1. gaseous SeBr2, name: selenium dibromide: ωB97X-D3(BJ) central atom–ligand distance d(Se–Br) 2.291 Å, bromine–selenium–bromine angle 101 deg